Cs5Cl4I in P4/mmm
functional: DFT-r2SCAN
remark: doubtful: it includes the strain energy of another functional's geometry
heat of formation: -2.06 eV atom⁻¹

In3Ag5O4 in Pm
functional: DFT-PBE
heat of formation: -0.37 eV atom⁻¹

Lu2SSe2 in P-6m2
functional: DFT-PBE
remark: doubtful
heat of formation: -1.65 eV atom⁻¹

ThSn2O6 in P-31m
functional: DFT-r2SCAN
heat of formation: -2.57 eV atom⁻¹

PbHg3Zn2S6 in No. 156
functional: DFT-PBEsol
remark: doubtful: it includes the strain energy of another functional's geometry
heat of formation: -0.36 eV atom⁻¹

HfTiVN3 in No. 156
functional: optB86b-vdW
remark: doubtful: it includes the strain energy of another functional's geometry
heat of formation: -1.67 eV atom⁻¹

Ge2SbInSe5 in No. 156
functional: DFT (LDA)
heat of formation: -0.30 eV atom⁻¹

WMoS4 in No. 164
functional: PET-OMat-S (machine-learned potential)
remark: doubtful: it includes the strain energy of another functional's geometry
heat of formation: -0.83 eV atom⁻¹